DFT results

Calculations on ordered Hg0.25Zn0.75S (P-43m) (P-42m configuration) with LDA (remark: doubtful: it includes the strain energy of another functional's geometry) yield an energy relative to the P-43m order of 0.026 meV/atom. With SevenNet-0 (machine-learned potential), we obtain for NbAu3Te4 (P-42m) an energy relative to the P-43m order of 133.7 meV/atom. With PET-OMat-S (machine-learned potential), we obtain for ordered Hg0.75Zn0.25S (Amm2) (Ima2 configuration) an energy relative to the P-43m order of 10.54 meV/atom. With vdW-DF3-opt2, we obtain for NaAu3ZrTe4 (Ima2) an energy relative to the P-43m order of 66.05 meV/atom.